Simulation summary

- PtSi in Pnma, cleavage fracture on (100) planes, MnP-type, b < a < c, cleaved between atomic layers 0.81 Å apart, both faces Si-terminated: r2SCAN+rVV10 on r2SCAN geometries (remark: not checked against measurements; in r2SCAN the structure is unstable, or nearly so, even before it's strained; another cut of this plane is weaker) peak traction (in rigid separation, estimated at r2SCAN's peak opening) 28.7 GPa
- amorphous Si3N4 at surface coverages of 4.3 nm⁻² for NH2 and 4.3 nm⁻² for NH, band of the antisymmetric Si-N stretch of N bonded to three Si (mixed with the skeletal bend at Si bonded to four N and Si; one mode per cell) at the reacting site after the step N-H* + SiMe3(NMe2) → N-SiMe3* + HNMe2, computational cell 1.2 nm² in area: r2SCAN+rVV10 (remark: one small patch, and a learned potential made the glass; the product may have lower forms) mean length of the stretching bonds 1.730 Å, Cartesian force constant between the bond's two atoms (along the bond) 17.9 eV/Å², share of the named motion in the band 77 %
- amorphous indium gallium oxide with an atomic In:Ga ratio of 1:1, O atom (bonded to 2 In and 1 Ga; 2.90 Å from the defect) at an O vacancy holding one H (charge -1; as H on metal; the missing O was bonded to 3 In and 1 Ga; nearest metals Ga at 1.7 Å, In at 2.0 Å, In at 2.4 Å, In at 2.7 Å and In at 2.9 Å): LAK on r2SCAN geometries (remark: such values missed their lab check; a learned potential made the glass; the structure isn't a minimum in HSE06; it may ionize in a larger cell; metals trap two of the electrons, and in HSE06 such forms are almost never as stable as charge +1) quadrupole coupling C_Q of ¹⁷O 4.68 MHz
- Pbca-ZrO2 (210) surface, long axis a, with water at a chemical potential of -1.0 eV from a free molecule's energy at 0 K, lowest termination found: r2SCAN+rVV10 (remark: not checked against measurements) water coverage 8.1 H2O per nm²
- molybdenite (MoS2) in P63/mmc, Cl replacing S paired with P replacing S (ClS–PS), 2H polytype, at the measured lattice, charge 0, atom: Mo with 4 S at 2.39 to 2.40 Å, 1 P at 2.43 Å and 1 Cl at 2.46 Å, 2.4 Å from the defect: r2SCAN Bader charge of Mo (ground state) 1.15 e, change in the Bader charge of Mo (from the perfect crystal) -0.09 e
- amorphous gallium zinc oxide with an atomic Ga:Zn ratio of 1:5, O atom (bonded to 1 Ga and 2 Zn; 3.21 Å from the defect) at interstitial H (charge -1; as a hydroxyl; nearest metals Ga at 2.2 Å, Ga at 2.5 Å, Zn at 2.6 Å, Zn at 2.6 Å and Zn at 2.9 Å): LAK on r2SCAN geometries (remark: such values missed their lab check; a learned potential made the glass; it may ionize in a larger cell; metals trap two of the electrons, and in HSE06 such forms are almost never as stable as charge +1) quadrupole coupling C_Q of ¹⁷O 3.14 MHz
- hydroxylated (101) face of α-cristobalite SiO2 with 4.9 OH nm⁻² present as single silanols, band of the wag of CH2 bonded to two C (mixed with the wag of CH2 bonded to C and N; bend of OH bonded to Si; the higher in wavenumber of 2 such; one mode per cell) at the reacting site after the step O-H* + SiMe3(NC4H8) → O-SiMe2(NC4H8)* + CH4, computational cell 1.6 nm² in area: PBEsol (remark: such values missed their lab check in r2SCAN+rVV10; the product may have lower forms) harmonic wavenumber 1260 cm-1
- substitutional Au on the Si site with added H near the SiO2/Si(001) interface, 3.6 Å on the silicon side of interface no. 1: HSE06 (remark: one site in one model; not checked against measurements) binding energy (positive if bound) relative to a free H atom (Fermi level at the CBM of Si) 2.12 eV
- W2C in P-31m, Sc on W's site, rich limits set by the pure elements or spontaneous vacancies, ignoring other compounds: r2SCAN (remark: not checked against measurements) solution energy (W-rich, Sc from bulk Sc) -1.69 eV, solution energy (C-rich, Sc from bulk Sc) -1.73 eV
- H2O2 attack on the Ge–O bond of Ge(OH)F2–OSiH3, a cluster model of the oxide of SiGe, in aqueous solution, with the O–O bond of H2O2 retained, explicit solvation by 3 further H2O, 1 mol dm⁻³ etchant, by an associative mechanism: LC-ωPBE-D3(BJ)/SMD//B3LYP-D4 (remark: this method missed its lab check; no saddle was found, so a constrained structure stands in for it; in ωB97M-V/SMD it lies below a neighboring minimum, so is no barrier from that side) Gibbs energy of the first transition state relative to the separated reactants (Ge-O forms, 25 °C) 25.8 kJ/mol
- fluorinated wurtzite ZnO(10-10) with 11.9 F per nm², surface O atom (bonded to 2 Zn, and to Al of the adsorbate; 1.6 Å below the adsorbate-free surface's top heavy atom) beside reacted AlCl3 (split into AlCl2 (on F and O) and Cl (on Zn)), surface coverage 0.75 nm⁻²: r2SCAN ΔSCF on r2SCAN+rVV10 geometries (remark: its lab check passed, but had no case like this; the surface is metastable, as it has a lower form; other products may be lower) core-level O 1s binding energy (from the vacuum level of the adsorbate-free surface, calibrated to one measured line) 537.60 eV, core-level O 1s binding-energy shift (relative to the substrate's own line) 0.42 eV, initial-state part of the O 1s shift (relative to the substrate's own line) -0.10 eV, final-state (screening) part of the O 1s shift (relative to the substrate's own line) 0.52 eV
- 180° domain wall on (100) in ferroelectric orthorhombic Pca2_1 HfO2 with Mg substituted for Hf at the wall, tetragonal mode preserved across the wall, polar layers in registry, charge state -2, defect at (0, 0, 0) in the nonpolar parent cell, one defect per 51 Å² of wall: HSE06 on r2SCAN+rVV10 geometries (remark: not checked against measurements; uncorrected for its images' field, which can attract the wall) size of its energy difference between the two domains 0.007 eV
- Hf at the coincidence interface of Mo(110) with TiN(001), one solute atom per 0.84 nm², matched at 12:10 surface cells, rotated by 26.2°, TiN strained by -1.9% and -4.1%: PBEsol (remark: the same calculation in r2SCAN missed its lab check; an idealized interface, with no sites tried inside the TiN; the fracture surfaces are metastable) Rice-Wang change in the work of separation per solute atom (negative if embrittling) (solute on the Mo fracture surface) -0.34 eV
- the reaction MoH2(NH3)Cp2* → MoH2Cp2* + NH3* on Mo/N-terminated β-Mo2N(001): optB88-vdW//rev-vdW-DF2 (remark: the same calculation in rev-vdW-DF2 missed its lab check; an adsorbate's ring lies on the surface, and has nearly left its metal; the barrier may be far too high, as the path may not begin at the reactant's lowest pose) activation barrier from the adsorbed reactant 1.19 eV
- H interstitial close to the Si(111)/Si3N4 interface, host a-Si3N4, depth from interface 1: 0.9 Å, bonded neighbors: 1 N at q = +1, 1 N at q = -1: HSE06 (remark: one site in one model; the H stays a proton, with its electrons on the stack's own atoms; this method missed its lab check) effective correlation energy U (charge 0) -0.87 eV
- gaseous GeN, name: germanium mononitride: binary-encounter-Bethe (BEB) theory on G0W0 levels//ωB97X-D3(BJ) (remark: not checked against measurements) electron-impact ionization rate coefficient (Maxwellian electrons, kT = 2 eV) 2.6e-16 m³/s, electron-impact ionization rate coefficient (Maxwellian electrons, kT = 3 eV) 1.9e-15 m³/s, electron-impact ionization rate coefficient (Maxwellian electrons, kT = 5 eV) 1.1e-14 m³/s, electron-impact ionization rate coefficient (Maxwellian electrons, kT = 10 eV) 4.8e-14 m³/s